PBEsol run on ordered GaP0.2As0.8 (space group R3m), (0001)-plane biaxial strain: +1% finished: m_e* = 0.02 m_e
r2SCAN run on Al3Ga2ScN6 (space group C2/m) finished: m_e* = 0.67 m_e
PBEsol run on Ti2Zr3O10 (space group R-3m), at 2 GPa finished: m_e* = 1.30 m_e
PBE run on VZnNaO4 (space group Cmcm) (remark: doubtful) finished: m_e* = 3.90 m_e
LDA run on Al2Ga2In3P7 (space group R3m), (10-10)-plane biaxial strain: +1.2% finished: m_e* = 0.11 m_e
PBEsol run on SnPbK2IBr5 (space group Pmmm) finished: m_e* = 0.13 m_e
SCAN run on ordered MoS1.25Se0.75 (space group P3m1), (0001)-plane biaxial strain: +1.2% finished: m_e* = 0.82 m_e
r2SCAN run on LaYSc2O6 (space group Cm), +2.25% uniaxial strain along [100], other dimensions held finished: m_e* = 1.46 m_e
PBEsol run on TiBr2, sheet, +1.2% uniaxial strain along a shortest lattice vector (remark: doubtful: the gap is so narrow that the bands may be inverted) finished: m_e* = 0.95 m_e
LDA run on lithium iodide (space group Fm-3m) finished: m_e* = 0.56 m_e
PBEsol+U run on zirconium germanate (space group P-4m2) finished: m_e* = 0.25 m_e
PBEsol run on Al2LuLaO6 (space group P4/mmm), at a pressure of 2.5 GPa finished: m_e* = 0.48 m_e
revPBE+D3 run on trigonal selenium, uniaxially strained by -2.25% along [11-20] finished: m_e* = 0.12 m_e
GLLB-SC run on Zr3Ge3N8 (space group R3), (0001)-plane biaxial strain: -1% finished: m_e* = 0.95 m_e
PBEsol run on ordered Mg0.5Zn0.5O (space group Cm), uniaxially strained by -1.2% along [010] finished: m_e* = 0.26 m_e
PBE+D3(BJ) run on ordered W0.25Mo0.75S2 (space group Pmm2), (010) in-plane biaxial strain of +2.4%, no out-of-plane cell relaxation finished: m_e* = 0.61 m_e
r2SCAN run on Al5InTe3Se3, sheet finished: m_e* = 0.36 m_e
LDA run on ordered Ge0.5Si0.5O2 (space group C2), (001)-plane biaxial strain: +1.6% finished: m_e* = 0.55 m_e
MS2 run on In3GaSe3S, sheet finished: m_e* = 0.23 m_e
PBEsol run on VLiK2S4 (space group Fddd), (001)-plane biaxial strain: +2% finished: m_e* = 1.63 m_e
PBEsol run on BaK2GeO4 (space group C2), using the K2PbGeO4 cell parameters finished: m_e* = 0.41 m_e
PW91 run on ordered Sn0.5Ge0.5Se0.5Te0.5 (space group R3m) finished: m_e* = 0.27 m_e
PBE run on eitelite MgNa2C2O6, at a pressure of 2.5 GPa (remark: doubtful) finished: m_e* = 1.21 m_e
SCAN run on ordered Li3P0.5As0.5 (space group P-6m2), (10-10)-plane biaxial strain: +1.5% finished: m_e* = 0.31 m_e
PBEsol run on GaNaSe2 (space group I-42d) finished: m_e* = 0.20 m_e
PBEsol run on ordered HfGe0.5Si0.5O4 (space group I-4m2), shear strain of +1.5% between the [110] and [001] directions finished: m_e* = 0.55 m_e
revPBE+D3(BJ) run on PbCsCl2Br (space group P4/mmm) finished: m_e* = 0.25 m_e
PBEsol run on Sc2GaAlO6 (space group P-6m2) finished: m_e* = 0.58 m_e
PBE+D4 run on KLi6BiO6 (space group R-3m), +1% uniaxial strain along [1-100] finished: m_e* = 0.49 m_e
GLLB-SC run on lithium zinc phosphate (space group I-4) finished: m_e* = 0.59 m_e
PBEsol run on ZrCaO2I2 (space group P4mm) finished: m_e* = 0.76 m_e
PW91 run on Sb2STe2, nanosheet, both in-plane lattice constants changed by +2.4% finished: m_e* = 0.16 m_e